Q: What does r2SCAN molecular dynamics give for the recoil ejection of Si from the surface of (2×1)-reconstructed silicon (100) surface with one fluorine atom bonded to each dimer atom (kick along the outward normal to the Si atom, which has 4 Si-Si bonds to the surface and lies 2.71 Å below the highest atom, 1.18 nm² cell at 0 K) (remark: this method missed its lab check on differences between elements' cohesive energies; it passes close to another atom; from the kinematics of one elastic head-on hit from behind, so not a sputtering threshold)?
A: The minimum He ion energy needed to transfer the threshold recoil energy is 29.7 eV, the minimum Ne ion energy needed to transfer the threshold recoil energy is 13.3 eV, the minimum Ar ion energy needed to transfer the threshold recoil energy is 13.4 eV, the minimum Kr ion energy needed to transfer the threshold recoil energy is 17.2 eV, the minimum Xe ion energy needed to transfer the threshold recoil energy is 22.3 eV and the threshold incident electron energy E<sub>th</sub> for knock-on ejection is 145 keV.